Simulation summary

According to RPBE//r²SCAN+rVV10, the reaction Si-H* + Ir(acac)3 → Si-Ir(acac)2* + Hacac (ligand exchange on a hydrogen-ended surface) on Si(100)-(2×1), with one H on each dimer atom (1.18 nm² cell) (remark: not checked against measurements; a structure isn't fully relaxed) has an adsorption energy before reaction (negative if bound) of 0.51 eV, a reaction energy (from the separated reactants to the separated products) of 1.33 eV, a reaction energy (from the separated reactants to the separated products, at the best site found) of 0.72 eV and a reaction energy (from the separated reactants to the adsorbed products, before desorption) of 2.03 eV.